Calculated properties

α-GaN, Liᵢ–Mn_Ga center, charge 0, spin 5/2, about Cs symmetry, nucleus: Ga with 4 N at 1.90 to 1.96 Å, 3.09 Å from the atom with the most spin, mean of 2 alike | hybrid DFT (HSE06) (remark: the isotropic part lacks core polarization) | principal ⁶⁹Ga hyperfine value (smallest in size): 9.12 MHz | principal ⁶⁹Ga hyperfine value (middle in size): 10.0 MHz | principal ⁶⁹Ga hyperfine value (largest in size): 11.8 MHz